bare Pd(111), C atom (in C2H6N; bonded to 3 H and N; one of 2 alike) of the adsorbed product of the step Ti(NMe2)4 → Ti(NMe2)3* + NMe2*, coverage 0.95 per nm² | r²SCAN+rVV10 (remark: the product may have lower forms) | bond length C-H: 1.10 Å | bond length C-N: 1.46 Å | height above the adsorbate-free surface's top heavy atom: 2.6 Å
bare W(110) slab, C atom (in C5H13O2Si; bonded to 3 H and C) of reacted Si(nPr)(OMe)3 (split into C5H13O2Si (on W) and CH3O (on W)), surface coverage 0.67 nm⁻² | r²SCAN+rVV10 (remark: other products may be lower) | bond length C-H: 1.09 Å | bond length C-C: 1.52 Å | height above the adsorbate-free surface's top heavy atom: 5.5 Å
bare Ru(0001) slab, C atom (bonded to H and 2 C, and to Ru of the surface; one of 3 alike) of intact adsorbed ZrCp(NMe2)3, surface coverage 0.99 nm⁻² | r²SCAN+rVV10 (remark: partly dissociated, with a bond stretched by over 18%) | bond length C-H: 1.08 Å | shortest bond length C-C: 1.43 Å | longest bond length C-C: 1.49 Å | bond length C-Ru (to the surface): 2.19 Å | height above the adsorbate-free surface's top heavy atom: 2.1 Å
amorphous InGaZnO$_4$ with a surface OH density of 6.9 nm⁻², C atom (bonded to 2 H, N and C) of intact adsorbed (3-dimethylaminopropyl)dimethylindium, surface coverage 0.86 nm⁻² | r²SCAN+rVV10 (remark: one small patch, and a learned potential made the glass; the surface is metastable, as it has a lower form; partly dissociated, with a bond stretched by over 18%; a bond of the surface opens) | bond length C-H: 1.09 Å | bond length C-N: 1.50 Å | bond length C-C: 1.53 Å | height above the adsorbate-free surface's top heavy atom: 0.9 Å
GaN(10-10) with coadsorbed NH$_2$ and H, one on each first-layer Ga and N atom, respectively, C atom (in C5H7O2, which has no bond to the surface; bonded to 3 H and C; one of 2 alike) of reacted acetylacetone (enol) (split into C5H7O2 (with no bond to the surface) and H (on N)), surface coverage 1.01 nm⁻² | r²SCAN+rVV10 (remark: other products may be lower) | bond length C-H: 1.09 Å | bond length C-C: 1.51 Å | height above the adsorbate-free surface's top heavy atom: 2.7 Å
bare β-Si3N4(0001), C atom (in C2H5Ga; bonded to 2 H, C and Ga) of reacted GaEt3 (split into C2H5Ga (on N) and 2 × C2H5 (on Si)), coverage 0.67 per nm² | r²SCAN+rVV10 (remark: the surface is metastable, as it has a lower form; other products may be lower) | bond length C-H: 1.09 Å | bond length C-C: 1.51 Å | bond length C-Ga: 2.00 Å | height above the adsorbate-free surface's top heavy atom: 2.2 Å
clean monoclinic HfO$_2$(-111) surface, C atom (in C2H6N; bonded to 3 H and N; one of 2 alike) of the adsorbed product of the step ZrCp(NMe2)3 → Zr(C5H5)(NMe2)2* + NMe2*, surface coverage 0.76 nm⁻² | r²SCAN+rVV10 (remark: the product may have lower forms) | bond length C-H: 1.10 Å | bond length C-N: 1.44 Å | height above the adsorbate-free surface's top heavy atom: 2.1 Å
hydroxylated wz-ZnO(0001) (5.6 μ-OH nm⁻²), C atom (bonded to 2 H, C and S) of intact adsorbed EtSH, surface coverage 0.92 nm⁻² | r²SCAN+rVV10 (remark: the slab has an unscreened polarization field; at best metastable, as a reacted form is lower; a bond of the surface opens) | bond length C-H: 1.09 Å | bond length C-C: 1.51 Å | bond length C-S: 1.83 Å | height above the adsorbate-free surface's top heavy atom: 1.9 Å
bare Mo(110), C atom (in CH3Al; bonded to 3 H and Al) of reacted AlMeCl2 (split into CH3Al (on Mo) and 2 × Cl (on Mo)), coverage 0.89 per nm² | r²SCAN+rVV10 (remark: other products may be lower) | bond length C-H: 1.09 Å | bond length C-Al: 1.95 Å | height above the adsorbate-free surface's top heavy atom: 4.0 Å
hydroxylated (-111) surface of monoclinic ZrO$_2$ with 4.5 bridging OH groups per nm², C atom (bonded to 2 H, C and P) of intact adsorbed BuPO3H2, surface coverage 0.75 nm⁻² | r²SCAN+rVV10 (remark: at best metastable, as a reacted form is lower) | bond length C-H: 1.09 Å | bond length C-C: 1.53 Å | bond length C-P: 1.78 Å | height above the adsorbate-free surface's top heavy atom: 3.4 Å
non-crystalline SiO$_2$ carrying 4.1 fluorine atoms per nm² of surface, C atom (bonded to 2 H, N and C) of intact adsorbed (3-aminopropyl)triethoxysilane, surface coverage 0.69 nm⁻² | r²SCAN+rVV10 (remark: one small patch, and a learned potential made the glass; the surface is metastable, as it has a lower form) | bond length C-H: 1.09 Å | bond length C-N: 1.50 Å | bond length C-C: 1.52 Å | height above the adsorbate-free surface's top heavy atom: -1.3 Å
(2×1)-reconstructed Ge(100) surface with each dimer atom capped by one H, C atom (in C9H17N2Zr; bonded to H, 2 C and Zr; one of 5 alike) of the adsorbed product of the step Ge-H* + ZrCp(NMe2)3 → Ge-Zr(C5H5)(NMe2)2* + HNMe2, surface coverage 0.78 nm⁻² | r²SCAN+rVV10 (remark: the product may have lower forms) | bond length C-H: 1.08 Å | shortest bond length C-C: 1.41 Å | longest bond length C-C: 1.42 Å | bond length C-Zr: 2.52 Å | height above the adsorbate-free surface's top heavy atom: 3.8 Å